DFT results

Ni5Zn4In in P4/mmm by DFT (PBEsol) → density of states N(E) averaged over approximately EF ± 0.4 eV 0.486 states/eV per atom